When CrMn4Ga in C2/m is calculated with r²SCAN, the shear modulus is 57.3 GPa, the Young's modulus is 141 GPa, the Poisson ratio is 0.23, the density is 6.49 g/cm³, the hydrostatic bulk modulus is 86.1 GPa and the universal anisotropy index is 1.7.

When PbGa2UCl8 in P2/m is calculated with HSE, the calculated band gap is 2.6 eV.

When KTlCoCl4 in P2_1/m is calculated with r²SCAN+U+rVV10 shifted to the HSE06 gap, the onset of direct absorption at 1 per μm is 4.33 eV, the calculated onset above band gap is 0.06 eV, the onset of direct absorption at 10 per μm is 5.43 eV, the direct absorption at 589 nm is 0.00 per μm and the efficiency of an ideal solar cell 0.5 μm thick by direct absorption is 0.0 %.

We ran r²SCAN on PrB6 in Pm-3m and found that its elastic constant (C11) is 483 GPa, its elastic constant (C12) is 30.8 GPa and its elastic constant (C44) is 81.4 GPa. When it is measured, the C11 is 471 GPa (single crystal, 200 K, ultrasonic) and the C44 is 67 GPa (single crystal, 200 K, ultrasonic).

When Ca2Cu3AuSn4 in P-4m2 is calculated with r²SCAN, the plasma frequency is 5.66 eV, the rms Fermi velocity is 8.79 ×10⁵ m/s, the resistivity times mean free path is 13.9 ×10⁻¹⁶ Ω m², the lowest plasma frequency is 5.11 eV, the highest plasma frequency is 5.91 eV and the resistivity times mean free path along best axis is 12.6 ×10⁻¹⁶ Ω m².

We ran r²SCAN on Ca6Ni2In in Immm and found that its plasma frequency is 2.36 eV, its rms Fermi velocity is 3.17 ×10⁵ m/s, its resistivity times mean free path is 31.1 ×10⁻¹⁶ Ω m², its lowest plasma frequency is 1.74 eV, its highest plasma frequency is 2.88 eV and its resistivity times mean free path along best axis is 23.1 ×10⁻¹⁶ Ω m².

When NbFeGe in Amm2 is calculated with r²SCAN, the states at the Fermi level per eV per atom of its element (Nb 4d) is 0.70, the states at the Fermi level per eV per atom of its element (Fe 3d) is 0.65, the states at the Fermi level per eV per atom of its element (Ge 4s) is 0.011 and the states at the Fermi level per eV per atom of its element (Ge 4p) is 0.11.

We ran r²SCAN on Mn2C in Pbcn and found that its site moments (Mn) is 2.56 μB and its site moments (C) is -0.27 μB.